Within DFT-PBE, monoclinic Sn₅CdO₆ (Cm, no. 8) is found to have a calculated band gap of 0.5 eV. monoclinic ordered In₀.₄Ga₀.₂Al₀.₄P (Cm, no. 8) (under biaxial strain of -3% in the (010) plane) was studied in DFT-PBE, where its E_strain equals 19.66 meV per atom and its mean biaxial stress (tension positive) equals -4.614 GPa.